{"compound": "Tl2BaCeSe4", "space_group": "P2/m", "method": "r2SCAN+rVV10", "electron mass parallel to the b-axis [m₀]": 5.1, "[101]-direction electron mass [m₀]": 18}